Computed values

| formula | space group | system | functional | result |
|---|---|---|---|---|
| scheelite-type CsTcO4 | I41/a | (001) surface, 10.4 Å film | DFT-LDA | VBM depth below vacuum 7.45 eV |
| AsAuPd$_{5}$ | P4/mmm | zinc substituting for palladium (Zn$_{\mathrm{Pd}}$) (11-fold site), 1 in every 20 substituted | SevenNet-0 (machine-learned potential) | substitution energy -0.45 eV |
| (1 0 0)-oriented OSb$_{2}$Sr$_{4}$ surface | I4mm | 9.9 Å thick layer | SCAN+rVV10 | theoretical E$_{g}$ (direct) 0.516 eV |
| TiV5Sn2 | P-4m2 | neutral Ti vacancy, 32-atom cell, from the pure elements | r2SCAN meta-GGA | formation energy 2.15 eV |
| SrCaI4 | P2/m | Te substituting for I (next to 1 Ca and 2 Sr), 1 in 16 | rVV10 | substitution energy 2.67 eV |
| CrIr$_{4}$MnTi$_{6}$ | Amm2 | - | r2SCAN meta-GGA | theoretical electronic band gap 0.00 eV |
| AlB2-type B$_{2}$Y | P6/mmm | indium substituting for yttrium (In$_{\mathrm{Y}}$), 1 in every 8 substituted | r²SCAN+SOC | density of states within about 0.4 eV of the Fermi energy 0.289 states/eV per atom |
| wurtzite ZnS | P63mc | Na substituting for Zn, 1 in 18 | r2SCAN meta-GGA | substitution energy 1.36 eV |